PBE0-D3(BJ) gives the gas-phase reaction HCOOH → CO2 + H2 (remark: not checked against measurements) a heat of reaction, ΔH, at 298 K of -3.9 kJ mol⁻¹ and a reaction entropy ΔS at T = 298 K and p = 1 bar of 96 J/(mol K).